First-principles data

Within r2SCAN+rVV10, Ti/Pt(111) (single adatom, 1.5% biaxial compression) (remark: the program warned about an electronic state) is found to have a minimum adatom–Pt distance in the ground-state adsorption geometry of 2.32 Å, a had at the global-minimum site (zero at the clean surface's outermost atom) of 1.72 Å, a net Bader charge at the lowest-energy adsorption site of 1.46 e, an adatom spin moment magnitude (Hirshfeld) at the preferred adsorption site of 0.00 μB and a ΔE(hcp − fcc) of -0.027 eV.